DFT results

[strained cells' levels (r2SCAN, without spin-orbit coupling)] tetragonal Ag2CdSiTe4 in I-42m, #121: deformation potential constant for holes = 2.5 eV
[strained cells' levels (r2SCAN, without spin-orbit coupling)] Cd4SeS3 in Pmn21: deformation potential constant for holes = 1.6 eV
[strained cells' levels (r2SCAN, without spin-orbit coupling)] rhombohedral Bi3InS6 (bismuth indium sulfide) in R3m, #160: deformation potential constant for holes = 4.0 eV
[strained cells' levels (r2SCAN, without spin-orbit coupling)] Lu2TeS2 in Immm: deformation potential constant for holes = 3.3 eV
[strained cells' levels (r2SCAN, without spin-orbit coupling)] rhombohedral Bi2MgTe4 (bismuth magnesium telluride) in R-3m, #166: deformation potential constant for holes = 4.7 eV
[strained cells' levels (r2SCAN, without spin-orbit coupling)] monoclinic MgO4Te in P21/c, #14, temperature: 900, bands: hse06, carriers: holes, doping: 19: deformation potential constant for holes = 1.0 eV
[strained cells' levels (r2SCAN, without spin-orbit coupling)] ScNbNi2Ge2 in R3m: deformation potential constant for holes = 2.4 eV
[strained cells' levels (r2SCAN, without spin-orbit coupling)] stannite CuZn2GaSe4 in I-42m: deformation potential constant for holes = 1.5 eV
[strained cells' levels (r2SCAN, without spin-orbit coupling)] tetragonal CuCd2AlTe4 (copper cadmium aluminum telluride) in I-42m, #121: deformation potential constant for holes = 1.5 eV
[strained cells' levels (r2SCAN, without spin-orbit coupling)] monoclinic GeSc2Te4 in C2/m, #12, temperature: 600, bands: hse06, carriers: holes, doping: 19: deformation potential constant for holes = 1.4 eV
[strained cells' levels (r2SCAN, without spin-orbit coupling)] cotunnite-type H2Sr: deformation potential constant for holes = 2.1 eV
[strained cells' levels (r2SCAN, without spin-orbit coupling)] CdBeTe2 in I-42d: deformation potential constant for holes = 1.4 eV